DFT results

formula & symmetry & system & method & remark & result \\
\hline
4H-stannic sulfide & P6$_{3}$mc & - & PBE+D3(BJ) & - & average volume per atom 23 Å³/atom \\
dimanganese trisulfide (Mn$_{2}$S$_{3}$) & R-3c & - & DFT (PBEsol) & - & magnetization M 0.0 μB/atom \\
SnCuAg$_{2}$ & Pmm2 & +1% biaxial strain in the (010) plane & PBE+D3 & - & average volume per atom 18 Å³/atom \\
Al$_{2}$GaP$_{3}$ & P3m1 & -1.6% biaxial strain in the (0001) plane & DFT (LDA) & - & lattice strain perpendicular to the (0001) planes 0.880 % \\
V$_{6}$Sr$_{2}$BaO$_{15}$ & C2 & - & DFT (r2SCAN) & - & largest atomic spin magnetic moment 0.970 μB \\
NaLi2CuTiSe4 & P-42m & -1% biaxial strain in the (001) plane & DFT (PBE) & - & a-axis lattice constant 6.228 Å; cell parameter along the c axis 5.780 Å; volumetric mass density 3.438 g cm⁻³; mean nearest-neighbor separation 2.504 Å; shortest Li–X distance (X in the first shell) 2.608 Å; longest Li–X distance (X = first-shell neighbor) 2.608 Å \\
Bi$_{6}$Mn$_{4}$Ba$_{3}$Sb$_{2}$ & Pbam & - & DFT (PBE) & - & ΔE$_{f}$ -0.1 eV per atom \\
PdFe$_{5}$ & P-3m1 & - & DFT (r2SCAN) & not the ground state & magnetization M 2.4 μB/atom \\
Pb3HfNb2O9 & Cmmm & +3% uniaxial strain along [010] & DFT (PBE) & - & average DOS within approximately ±0.4 eV of the Fermi level 0.317 states/eV per atom; elastic strain energy 5.232 meV atom⁻¹; uniaxial stress σ (positive in tension) 3.616 GPa \\
B$_{6}$N$_{5}$P & Amm2 & - & PBE+D3(BJ) & - & ΔE$_{f}$ -0.8 eV per atom \\
hafnium(IV) sulfide (HfS$_{2}$) & - & freestanding sheet & MS2 & - & effective mass of electrons 0.45 m0 \\
PaYO$_{4}$ & I4$_{1}$/amd & +3% biaxial strain in the (001) plane & DFT (PBEsol) & - & frequency of the lowest Γ-point optical mode (negative values denote imaginary frequencies) 124.0 cm⁻¹; average ε$_{∞}$ 5.515; long-wavelength refractive index n$_{∞}$ averaged over polarisation directions 2.349; optical anisotropy Δn (n$_{e}$ − n$_{o}$) 0.011 \\